Computed values

| crystal | symmetry | system | method | remark | result |
|---|---|---|---|---|---|
| Au2Cu2Sn3Bi | P3m1 | - | HSE06 | - | density of states within about 0.2 eV of the Fermi level 0.351 states/eV per atom |
| HfPdNiAl(10-10) slab | P6_3mc | thickness t = 10.8 Å | r2SCAN+rVV10 | - | density of states within about 0.2 eV of the Fermi level 0.512 states/eV per atom |
| Ni2SnSb | P-6m2 | - | HSE12s | - | density of states within about 0.2 eV of the Fermi level 0.356 states/eV per atom; mean Fermi velocity 9.015 10⁵ m/s |
| Sc5Ag4Zn(101) slab | P4/mmm | thickness t = 9.9 Å | HSE06 | - | density of states within about 0.2 eV of the Fermi level 0.597 states/eV per atom |
| NiFe2Se4 | - | (001) film, about 10 Å thick, with Te for the outermost Se | PBEsol | - | density of states within about 0.2 eV of the Fermi level 0.974 states/eV per atom; spin polarisation near the Fermi level -31.62 %; largest spin moment on one atom 2.277 μB |
| Rh2Ni(001) slab | Pmmn | thickness t = 15.5 Å | r²SCAN | - | density of states within about 0.2 eV of the Fermi level 1.211 states/eV per atom; spin polarisation near the Fermi level -9.27 %; largest spin moment on one atom 0.947 μB |
| CaCu2Ge | P6_3/mmc | - | r2SCAN+SOC | - | density of states within about 0.2 eV of the Fermi level 0.350 states/eV per atom |
| Y6ZnSe5(010) slab | C2/m | thickness t = 18.2 Å | r2SCAN+SOC | - | density of states within about 0.2 eV of the Fermi level 0.365 states/eV per atom |
| La6P5S(010) slab | C2/m | thickness t = 6.3 Å | HSE03 | - | density of states within about 0.2 eV of the Fermi level 0.350 states/eV per atom |
| BaMg2AgSi(100) slab | I4mm | thickness t = 9.1 Å | PBEsol | - | density of states within about 0.2 eV of the Fermi level 0.492 states/eV per atom |
| VPtS4 | C2/m | two-dimensional structure, 1-layer | rVV10 | - | density of states within about 0.2 eV of the Fermi level 0.280 states/eV per atom; spin polarisation near the Fermi level 82.73 %; largest spin moment on one atom 0.971 μB |
| Ta3W4 | I4/mmm | (001) surface, 11.3 Å film | HSE12 | - | density of states within about 0.2 eV of the Fermi level 0.522 states/eV per atom |
| Ti3Te(111) slab | Pm-3m | thickness t = 7.1 Å | mBEEF | - | density of states within about 0.2 eV of the Fermi level 1.466 states/eV per atom |
| YRh4Ga2Al(10-10) slab | R-3m | thickness t = 3.7 Å | HSE12s | - | density of states within about 0.2 eV of the Fermi level 0.366 states/eV per atom |
| ScPt2In | - | slab model of the (110) surface, around 9 angstroms thick, outermost indium swapped out for magnesium | HSE06 | doubtful | density of states within about 0.2 eV of the Fermi level 0.434 states/eV per atom |
| RhSn2(111) slab | Fm-3m | thickness t = 10.9 Å | HSE06 | - | density of states within about 0.2 eV of the Fermi level 0.463 states/eV per atom |
| AgTeSe4(010) slab | P2/c | thickness t = 7.9 Å | r²SCAN | - | density of states within about 0.2 eV of the Fermi level 0.391 states/eV per atom |
| Hf4Rh3Zn(100) slab | I4/mmm | thickness t = 4.6 Å | r2SCAN+SOC | - | density of states within about 0.2 eV of the Fermi level 0.829 states/eV per atom |
| platinum dialuminide | - | slab model of the (311) surface, ≈7-Å-thick layer | r²SCAN | - | density of states within about 0.2 eV of the Fermi level 0.500 states/eV per atom |
| Sc3IrO | R-3c | (10-10) surface, 3.5 Å film | r²SCAN | - | density of states within about 0.2 eV of the Fermi level 0.686 states/eV per atom |
| NbSn2(001) slab | I4/mmm | thickness t = 9.3 Å | PBEsol | - | density of states within about 0.2 eV of the Fermi level 0.615 states/eV per atom |
| YFe4Sn6 | - | (001) film, about 9 Å thick (on the ordered crystal's own axes) | HSE06 | - | density of states within about 0.2 eV of the Fermi level 0.343 states/eV per atom; spin polarisation near the Fermi level -27.49 %; largest spin moment on one atom 2.865 μB |
| Zr4Sn2CN | P-3m1 | - | HSE06 | - | density of states within about 0.2 eV of the Fermi level 0.333 states/eV per atom |
| HfTiZnGa(100) slab | I-4m2 | thickness t = 6.2 Å | r²SCAN | - | density of states within about 0.2 eV of the Fermi level 1.057 states/eV per atom |
| VPd2Cu | - | slab model of the (110) surface, ≈8-Å-thick layer | SG4 | - | density of states within about 0.2 eV of the Fermi level 0.912 states/eV per atom |
| CaPtP | P-6m2 | (11-20) surface, 16.1 Å film | HSE06 | - | density of states within about 0.2 eV of the Fermi level 0.357 states/eV per atom |
| Hf3RuPd2 | - | slab model of the (110) surface, around 9 angstroms thick, outermost palladium swapped out for copper | r²SCAN | - | density of states within about 0.2 eV of the Fermi level 0.806 states/eV per atom |
| NbRh(101) slab | P4/mmm | thickness t = 11.4 Å | r²SCAN | doubtful: the cells may differ in a second way, such as a distortion that only some of them made, so their differences needn't come from the stated change | density of states within about 0.2 eV of the Fermi level 0.659 states/eV per atom |
| Sn5BiSb4 | I4/mmm | - | PBEsol | - | density of states within about 0.2 eV of the Fermi level 0.549 states/eV per atom |
| CaHg2(11-20) slab | P6/mmm | thickness t = 12.2 Å | TASK | doubtful | density of states within about 0.2 eV of the Fermi level 0.580 states/eV per atom |
| Y3Ag2Si4(010) slab | C2/m | thickness t = 6.3 Å | HSE12s+SOC | - | density of states within about 0.2 eV of the Fermi level 0.352 states/eV per atom |
| ScMnSi | - | slab model of the (100) surface, ~8 Å thick, indexed on the ordered crystal's axes | PBEsol | - | density of states within about 0.2 eV of the Fermi level 1.014 states/eV per atom; spin polarisation near the Fermi level -11.97 %; largest spin moment on one atom 2.544 μB |